Simulation summary

Q: What does r2SCAN meta-GGA give for Ag2TaNbO6 (R32) (2 + 2 superlattice)?
A: The density is 8.011 g/cc, the mean distance to the closest neighbouring atom is 2.080 Å, the unit-cell edge length a is 5.522 Å, the unit-cell parameter c is 27.58 Å, the average distance from Ta to its 6 nearest neighbors is 1.993 Å and the average distance from Nb to its 6 nearest neighbors is 1.993 Å.

Task: estimate the PBE+D3(BJ) result for a 2D sheet of zinc thioaluminate (ZnAl2S4).
Answer: formation energy per atom -0.94 eV per atom

Q: What does DFT-LDA give for TaNbW2Ge2Si6 (Pm) (1 + 1 superlattice)?
A: The D(E) averaged from about 0.4 eV below to about 0.4 eV above E_F is 0.258 states/eV per atom.

Task: estimate the r2SCAN meta-GGA result for Y6AlGaC2 (No. 166) (2 + 2 superlattice).
Answer: formation energy per atom -0.62 eV per atom

Q: What does HSE06 hybrid DFT give for a 2D sheet of tungsten disulfide (WS2) (two layers, turned 180°, S over S)?
A: The electron affinity (EA) is 3.65 eV.

Q: What does DFT (PBEsol) give for Li6O2BrCl (No. 123) (1 + 1 superlattice)?
A: The isotropic shear modulus μ (Hill approximation) is 40.30 GPa, the Young's modulus (Voigt–Reuss–Hill average) is 97.07 GPa, the ν_H is 0.204, the longitudinal wave velocity of the polycrystalline aggregate is 6.379 km s⁻¹, the shear sound speed (polycrystalline) is 3.889 km s⁻¹ and the elastic Debye temperature θ_D is 562.1 K.

Q: What does rev-vdW-DF2 give for A15 Nb3Pt (Pm-3n)?
A: The theoretical bandgap is 0.00 eV.
Experimentally, Nb3Pt (Pm-3n) has a band gap of 0 eV (A15, a metal, no gap).

Q: What does DFT-LDA give for a 2D sheet of Bi2Se2Te (two layers, parallel, Se over Te)?
A: The theoretical minimum direct energy gap is 0.671 eV.

Q: What does PBE0@PBE give for Mg2ZnCdHg2Te6 (No. 25) (1 + 1 superlattice)?
A: The theoretical bandgap is 2.07 eV.

Q: What does revPBE give for RuPtNi2Si4 (No. 6)?
A: The formation energy per atom is -0.53 eV per atom.

Q: What does r2SCAN meta-GGA give for MoNiCuIr (No. 47) (remark: doubtful: it includes the strain energy of another functional's geometry)?
A: The formation energy per atom is 0.11 eV per atom.

Q: What does WC give for fcc silver?
A: The D(E) averaged from about 0.4 eV below to about 0.4 eV above E_F is 0.257 states/eV per atom, the Drude plasma energy ħω_p averaged over directions is 9.280 eV and the ⟨ρλ⟩ (orientational average) is 8.394 10⁻¹⁶ Ω m².
In experiments on it, the plasma energy is 9.12 eV (Drude model).